PET-MAD-S 1.6 (machine-learned potential) run on InCu2BTe4 (space group I-4) finished: elastic tensor component C44 = 37.91 GPa, maximum zone-centre vibrational frequency of the computational cell = 466.5 1/cm, Hill-averaged Poisson ratio = 0.287, polycrystalline P-wave velocity = 3.925 km s⁻¹, polycrystalline shear wave velocity = 2.147 km s⁻¹, Θ_D (elastic) = 241.1 K
HSE12 run on V3WC4 (space group P-6m2) finished: calculated band-gap energy = 0.00 eV
r2SCAN meta-GGA run on MnLaSi (space group P4/nmm), in the LaMnGe lattice (remark: doubtful: it relaxed to a cell whose proportions differ from the given one's by over 8%) finished: magnetic moment per atom = 1.27 Bohr magnetons per atom [measured: unstrained MnLaSi (PbFCl type, P4/nmm): saturation moment per atom 0.08 μB]
DFT-LDA run on Sn2Rh (space group I4/mcm) finished: average DOS within approximately ±0.4 eV of the Fermi level = 0.396 states/eV per atom